- ordered GeS0.25Se0.5Te0.25 (space group #6), -1.5% uniaxial strain along [010]: rev-vdW-DF2 (remark: doubtful) electron band mass 0.25 mₑ
- ordered Mg0.2Cd0.2Zn0.6S (space group #160): LDA electron band mass 0.17 mₑ
- AlPN2, atomically thin sheet, -0.8% biaxial strain in its plane: r²SCAN electron band mass 0.31 mₑ
- Sc6Se2Te7 (space group #12): rev-vdW-DF2 (remark: doubtful) electron band mass 0.49 mₑ
- ordered Mg0.25Cd0.5Zn0.25Te (space group #8), +3% shear strain between [100] and [010]: LDA electron band mass 0.09 mₑ
- high quartz (silicon dioxide), +2% biaxial strain in the (0001) plane: PBEsol electron band mass 0.52 mₑ; vs experiment: SiO2 (amorphous): electron mass 0.5 m_e (film, tunnelling effective mass, thermally grown thin oxide, Fowler-Nordheim tunnelling)
- ordered K0.5Cs0.5Cl0.5I0.5 (space group #123), at 0.5 GPa: PBEsol electron band mass 0.40 mₑ
- ordered Hf0.5Zr0.5S2 (space group #164): LDA (VWN) electron band mass 0.54 mₑ
- Ge3SiO8 (space group Cmmm), +1.5% biaxial strain in the (100) plane, other dimensions held: r²SCAN electron band mass 0.28 mₑ
- Si2GeO6 (space group C222), +1.6% biaxial strain in the (001) plane, other dimensions held: BLYP electron band mass 1.41 mₑ
- Ga2S2Te (space group #109): PBEsol electron band mass 0.37 mₑ
- lithium silver chloride (Li2AgCl3) (space group #71), +2.4% biaxial strain in the (100) plane: PBE electron band mass 0.44 mₑ